Calculations on the third transition state in the aqueous cleavage of the Si-O bond of Si(CF3)(OH)2-OSiH3 (a cluster model of a low-k film or a silane's monolayer) by water (3 further explicit waters, in pure water, associative path; at this point: H transfer) with B3LYP-D4/C-PCM yield a r(Si–O_leaving) of 1.860 Å and an absolute value of the imaginary frequency of 568 cm-1.
Calculations on the first intermediate in the aqueous cleavage of the Si-O bond of Si(NH2)3-OSiH3 (a cluster model of silicon oxynitride) by H2F3⁻ (3 further explicit waters, etchant at 1 mol/L, associative path; at this point: adduct) with B3LYP-D4/C-PCM yield a r(Si–O_leaving) of 1.678 Å, a new Si–F bond length of 1.724 Å and a bond angle between the newly attached and departing groups of 93 degrees.